Simulation summary

* wurtzite AlSb in P63mc: DFT-PBE lattice constant a 4.394 Å, lattice constant c 7.233 Å, density 4.084 g/cm³, mean distance to the nearest neighbour 2.695 Å, shortest distance from Sb to its first shell of neighbours 2.695 Å, longest distance from Sb to its first shell of neighbours 2.706 Å; vs observed: AlSb (zincblende, F-43m): density 4.25 g/cm³
* rhombohedral HgZnSSe in R3m, rhombohedral, (0001)-plane biaxial strain: +1%: DFT-PBE lattice constant a 4.147 Å, lattice constant c 20.48 Å, density 6.156 g/cm³, mean distance to the nearest neighbour 2.495 Å, shortest distance from Se to its first shell of neighbours 2.469 Å, longest distance from Se to its first shell of neighbours 2.658 Å
* CoNi2Si6 in Immm, +1.5% biaxial strain in the (001) plane: DFT-PBEsol lattice constant a 3.836 Å, lattice constant b 5.430 Å, lattice constant c 11.20 Å, density 4.907 g/cm³, mean distance to the nearest neighbour 2.312 Å, shortest distance from Si to its first shell of neighbours 2.300 Å
* KBiTe2 in R-3m, -0.8% biaxial strain in the (0001) plane: DFT-PBE lattice constant a 4.560 Å, lattice constant c 25.12 Å, density 5.543 g/cm³, mean distance to the nearest neighbour 3.275 Å, shortest distance from Bi to its first shell of neighbours 3.177 Å, longest distance from Bi to its first shell of neighbours 3.177 Å